Simulation summary

At the r2SCAN meta-GGA level, a neutral Ca vacancy (VCa) in Ca4Mg in No. 87 (supercell of 25 atoms) shows a mean outward relaxation of the nearest neighbours around the defect of -0.150 angstrom and a displacement d_max of the most displaced host atom of 0.748 angstrom. According to PET-OMat-S (machine-learned potential), a neutral V vacancy in VWCr2 in Fm-3m (32-atom cell, from the pure elements) has a formation enthalpy of 4.18 eV. According to r2SCAN meta-GGA, a neutral Ta-on-Fe antisite (TaFe) in TaFe4In in No. 216 (supercell of 24 atoms) has a mean density of states in a window of roughly ±0.4 eV centred on E_F of 0.610 states/eV per atom, a spin polarization near the Fermi level of -10.19 %, a total spin moment m_s of the cell of 29.17 μ_B and a maximum local spin moment of 2.474 μ_B. According to BEEF-vdW, Fe3PtAl4 in No. 123 has a mean density of states in a window of roughly ±0.4 eV centred on E_F of 0.788 states/eV per atom, a spin polarization near the Fermi level of -37.49 % and a maximum local spin moment of 0.529 μ_B. At the r2SCAN meta-GGA level, GaAl2BN4(100) in No. 82 (d_slab = 10.6 Å) (remark: doubtful: a missing or small moment may come from starting with too little spin, or none) shows a valence band maximum below the vacuum level of 6.01 eV. At the HISS level, a substitutional La impurity at the Ta site (LaTa) in TaMoN in No. 129 (site fraction 1/8) shows a mean density of states in a window of roughly ±0.4 eV centred on E_F of 0.189 states/eV per atom. At the r2SCAN meta-GGA level, Pt substituting for Au in CaY2Au2CuIn3 in Cm (1 in 6) shows a substitution energy E_sub of -0.68 eV. At the vdW-DF-cx level, Ta2Sn in No. 139 shows a mean density of states in a window of roughly ±0.4 eV centred on E_F of 0.494 states/eV per atom. According to PBEsol+U, CoPtF6 in No. 163 has a VRH shear modulus G of 27.89 GPa, a Young's modulus (Voigt–Reuss–Hill average) of 71.75 GPa, a single-crystal elastic constant C11 of 78.72 GPa and a single-crystal elastic constant C12 of 34.74 GPa. At the HISS level, NaLiZnSe2(001) in No. 12 (d_slab = 7.9 Å) shows a conduction band minimum below the vacuum level of 2.25 eV. According to HSE06 hybrid DFT, the (100) surface of NiAl2 in I4/mmm (10.0 Å film) has a mean density of states in a window of roughly ±0.2 eV centred on E_F of 0.426 states/eV per atom. At the r2SCAN meta-GGA level, a substitutional S impurity at the Sb site (SSb) (site 2 of 2) in Zn3Sb2 (trizinc diantimonide) in No. 2 (site fraction 1/12) shows a ⟨d⟩ from the doped site to its 6 NNs of 2.785 angstrom and a relative change in mean atomic volume of -2.943 %.